First-principles data

[PBEsol] α-cristobalite SiO2(101) surface with 4.9 single silanol groups per nm², band of the Hf-O stretch of OH bonded to Hf (mixed with the motion of the slab's own bonds; one mode per cell) at the reacting site after the step O-HfBr3* + H2O → O-HfBr2(OH)* + HBr (earlier: HfBr4 binds at O-H and loses Br as HBr), cell area 1.6 nm² (remark: not checked against measurements; the product may have lower forms; less sure, as it couples to atoms that were held; rough, from few k-points): infrared intensity (per cell, summed over both in-plane directions) = 15 km/mol
[r²SCAN+rVV10] Ir(111), with a quarter layer of O in fcc hollows (2×2), band of the symmetric C-H stretch of CH2 bonded to C and Ir (one mode per cell) at the reacting site after the step Ru(EtCp)2 → C14H17Ru* + H* (Ru(EtCp)2 dissociates at a C-H bond of an ethyl's CH3), 1.0 nm² cell (remark: not checked against measurements; the product may have lower forms): infrared intensity (per cell, field normal to the surface) = 0.4 km/mol
[PBEsol] (110)-oriented silicon with hydrogen surface termination outside the reaction site, band of the antisymmetric Ga-C stretch of CH3 bonded to Ga (one mode per cell) at the reacting site after the step Ga(CH3)3(g) → Ga(CH3)2* + CH3* (at two bonded surface atoms (bare Si and bare Si)), cell area 1.3 nm² (remark: not checked against measurements; the product may have lower forms): infrared intensity (per cell, field normal to the surface) = 0.1 km/mol
[rev-vdW-DF2] hydroxylated m-HfO2(-111) with 2.3 terminal and 2.3 bridging OH groups per nm², band of the bend of OH bonded to two Hf (the highest in wavenumber of 4 such; one mode per cell) at the reacting site after the step O-H* + RuCp2 → O-Ru(C5H5)* + CpH, cell area 1.3 nm² (remark: not checked against measurements; the product may have lower forms): infrared intensity (per cell, field normal to the surface) = 0.2 km/mol
[PBEsol] clean (110) surface of molybdenum, band of the C-H stretch of CH2 bonded to two Mo and O (the higher in wavenumber of 2 such; one mode per cell) at the reacting site after the step OMe* → H2C=O* + H* (earlier: OMe is adsorbed alone), cell area 1.1 nm² (remark: not checked against measurements; the product may have lower forms): infrared intensity (per cell, field normal to the surface) = 0.0 km/mol
[PBEsol] amorphous InGaZnO4 with 6.9 OH per nm², band of the bend of OH bonded to Ga and In (the 2nd highest in wavenumber of 3 such; one mode per cell) at the reacting site before the step O-H* + O-AlMe2* → (O)2AlMe* + CH4 (earlier: AlMe3 monomer binds at O-H and loses Me as CH4), 1.2 nm² cell (remark: not checked against measurements; one small patch, and a learned potential made the glass; rough, from few k-points): infrared intensity (per cell, summed over both in-plane directions) = 130 km/mol
[PBEsol] β-phase Si3N4 (0001) surface with areal densities of 6.0 NH2/nm² and 6.0 NH/nm², band of the rock of CH3 bonded to O (4 modes per cell) at the reacting site after the step N-H* + Si(nPr)(OMe)3 → N-Si(nPr)(OMe)2* + MeOH, cell area 1.5 nm² (remark: not checked against measurements; the product may have lower forms): infrared intensity (per cell, field normal to the surface) = 14 km/mol
[rev-vdW-DF2] Ge(100)-(2×1) with coadsorbed SH and H (one pair per dimer, all SH along one edge of the dimer row), band of the Hf-Cl stretch of Cl bonded to Hf (the higher in wavenumber of 2 such; one mode per cell) at the reacting site after the step S-H* + HfCl4 → S-HfCl3* + HCl, cell area 1.3 nm² (remark: not checked against measurements; the product may have lower forms): infrared intensity (per cell, field normal to the surface) = 39 km/mol
[PBEsol] AlN(10-10) passivated with one NH2 group on every outermost Al and one H atom on every outermost N, band of the rock of NH2 bonded to Al and Hf (one mode per cell) at the reacting site after the step N-H* + HfCl4 → N-HfCl3* + HCl, cell area 0.9 nm² (remark: not checked against measurements; the product may have lower forms; less sure, as it couples to atoms that were held; rough, from few k-points): infrared intensity (per cell, summed over both in-plane directions) = 270 km/mol
[r²SCAN+rVV10] dimerized 2×1 (100) surface of Si0.5Ge0.5 with one hydrogen atom chemisorbed on each dimer atom, band of the C-C stretch of CH3 bonded to C (mixed with the rock of CH3 bonded to C; the higher in wavenumber of 2 such; 3 modes per cell) at the reacting site after the step Si-H* + Hf(NEtMe)4 → Si-Hf(NEtMe)3* + HNEtMe, cell area 1.2 nm² (remark: not checked against measurements; one random arrangement of the alloy; the product may have lower forms): infrared intensity (per cell, field normal to the surface) = 3.8 km/mol